Relaxed structures from a DFT study of the gas-phase ligand exchange ScCp3 + AlCl3 → ScCp2Cl + AlCpCl2

They can include metastable forms and fragments. Learned potentials proposed many of the starting structures.

The products' complex (1 Al, 15 C, 3 Cl, 15 H and 1 Sc atoms, singlet), relaxed in ωB97X-D3(BJ):
35
pbc="F F F"
Sc -0.364 -1.238 -0.05
C -2.524 -0.908 1.071
H -3.014 0.06 0.985
C -2.66 -2.009 0.183
H -3.3 -2.046 -0.7
C -1.834 -3.056 0.657
H -1.721 -4.039 0.201
C -1.153 -2.591 1.808
H -0.43 -3.156 2.399
C -1.597 -1.266 2.072
H -1.26 -0.618 2.879
C 1.749 3.645 1.105
H 2.227 3.607 2.084
C 0.602 4.405 0.764
H 0.019 5.018 1.449
C 0.265 4.12 -0.583
H -0.596 4.509 -1.126
C 1.241 3.214 -1.095
H 1.247 2.781 -2.095
C 2.156 2.923 -0.057
H 2.991 2.227 -0.115
C 1.838 -2.113 -0.702
H 2.649 -2.059 0.025
C 1.501 -1.11 -1.645
H 2.001 -0.149 -1.763
C 0.373 -1.558 -2.375
H -0.14 -1.002 -3.16
C 0.001 -2.826 -1.873
H -0.835 -3.433 -2.223
C 0.91 -3.171 -0.837
H 0.896 -4.088 -0.248
Al 0.119 2.205 0.572
Cl 1.126 0.311 1.366
Cl -1.438 2.368 2.047
Cl -1.043 1.044 -1.02

An intermediate (1 Al, 15 C, 3 Cl, 15 H and 1 Sc atoms, singlet), relaxed in ωB97X-D3(BJ):
35
pbc="F F F"
Sc 0.458 -0.267 0.594
C 2.568 -0.803 -0.571
H 3.223 0.01 -0.885
C 1.529 -1.36 -1.346
H 1.288 -1.059 -2.363
C 0.899 -2.372 -0.575
H 0.063 -2.998 -0.895
C 1.557 -2.441 0.675
H 1.321 -3.126 1.489
C 2.585 -1.461 0.682
H 3.285 -1.268 1.494
C -1.234 -0.056 2.385
H -2.283 -0.266 2.178
C -0.276 -1.004 2.823
H -0.464 -2.059 3.022
C 0.955 -0.325 3.003
H 1.883 -0.771 3.355
C 0.764 1.029 2.647
H 1.526 1.81 2.654
C -0.592 1.197 2.264
H -1.046 2.123 1.915
C -2.457 1.736 -1.526
H -2.874 2.74 -1.616
C -1.69 1.055 -2.569
H -1.886 1.198 -3.64
C -1.354 -0.246 -2.038
H -0.885 -1.048 -2.606
C -1.778 -0.298 -0.714
H -1.779 -1.206 -0.096
C -2.484 0.934 -0.414
H -2.947 1.189 0.539
Al 0.065 2.089 -2.543
Cl 1.463 1.176 -3.855
Cl -0.291 4.125 -2.98
Cl 0.888 2.023 -0.486

The reactants' complex (1 Al, 15 C, 3 Cl, 15 H and 1 Sc atoms, singlet), relaxed in ωB97X-D3(BJ):
35
pbc="F F F"
Sc -0.141 0.849 0.415
C -0.323 -2.22 0.015
H -1.111 -2.824 0.467
C 0.663 -1.509 0.696
H 0.858 -1.579 1.766
C 1.527 -0.885 -0.289
H 2.485 -0.406 -0.089
C 1.053 -1.227 -1.554
H 1.499 -0.942 -2.508
C -0.06 -2.125 -1.396
H -0.808 -2.316 -2.173
C 1.779 2.147 1.229
H 2.619 2.344 0.561
C 0.622 2.952 1.371
H 0.42 3.88 0.837
C -0.22 2.341 2.336
H -1.186 2.715 2.675
C 0.418 1.16 2.787
H 0.027 0.462 3.529
C 1.657 1.047 2.111
H 2.385 0.247 2.241
C -1.954 2.385 -0.202
H -2.05 3.337 0.319
C -1.182 2.149 -1.363
H -0.595 2.892 -1.906
C -1.339 0.783 -1.723
H -0.909 0.301 -2.599
C -2.182 0.174 -0.765
H -2.517 -0.861 -0.77
C -2.548 1.162 0.189
H -3.197 1.011 1.052
Al 0.924 -4.001 -1.721
Cl 1.469 -3.858 -3.77
Cl 2.566 -4.2 -0.402
Cl -0.65 -5.384 -1.364
